First-principles data

## AgHf2Se4 in P2/m
r²SCAN+rVV10 results
net spin moment: 0.00 μ_B/atom

## TiP2TeSe5 in Cc
r²SCANh results
net spin moment: 0.00 μ_B/atom

## SrO in P63/mmc, No. 194
r2SCAN meta-GGA results
net spin moment: 0.00 μ_B/atom

## V2NbSi in P42/mmc, No. 131
r2SCAN meta-GGA results
remark: the magnetic order is undecided
net spin moment: 0.00 μ_B/atom

## RuAu2O5 in Pnnm, No. 58
r2SCAN meta-GGA results
net spin moment: 0.00 μ_B/atom

## Hf2VN4 in C2/m
r2SCAN meta-GGA results
net spin moment: 0.00 μ_B/atom

## FeScAs2 in P3m1, No. 156
r2SCAN meta-GGA results
net spin moment: 0.00 μ_B/atom

## Sc4BN5 in P21
r2SCAN meta-GGA results
net spin moment: 0.00 μ_B/atom